Simulation summary

Q: What does DFT-HSE06 give for Li₈SiGeO₈ (space group No. 38) (+1% [010] uniaxial strain)?
A: The computed band gap is 6.3 eV.

Task: estimate the r2SCAN+rVV10 result for rutile-type iron difluoride (sheared by +1.12% between the [110] and [001] axes) (remark: doubtful: it includes the strain energy of another functional's geometry).
Answer: energy relative to the unstrained cell 0.165 meV/atom

Q: What does DFT-PBE give for Mg₄Ge₂SnSiN₈ (space group No. 1)?
A: The lattice constant a is 5.233 Å, the lattice constant b is 5.590 Å, the lattice constant c is 6.709 Å, the density is 4.242 g/cm³, the mean distance to the nearest neighbour is 1.904 Å and the shortest distance from N to its first shell of neighbours is 1.775 Å.

Task: estimate the DFT-PBEsol result for ordered Ge₁.₅Sn₁.₅N₄ (space group No. 166).
Answer: volume 12 Å³/atom

Task: estimate the PET-OMat-S (machine-learned potential) result for Co2Pt2SiGe (space group P-6m2).
Answer: volume 13 Å³/atom

Q: What does DFT-PBEsol give for W₃MoCrN₅ (space group No. 156) (uniaxially strained by +1% along [0001], zero transverse strain)?
A: The mean distance to the nearest neighbour is 2.141 Å, the shortest distance from W to its first shell of neighbours is 2.136 Å and the longest distance from W to its first shell of neighbours is 2.211 Å.

Q: What does DFT-PBE give for BiSbPI (space group No. 156)?
A: The density of states within about 0.4 eV of the Fermi level is 0.395 states/eV per atom.

Task: estimate the PBE0 result for Hg₆SSe₅ (space group No. 8).
Answer: computed smallest direct gap 0.415 eV